DFT results

When ScHfSi (P63/mmc) is calculated with GGA-PBE, the density of states N(E) averaged over approximately EF ± 0.2 eV is 0.954 states/eV per atom.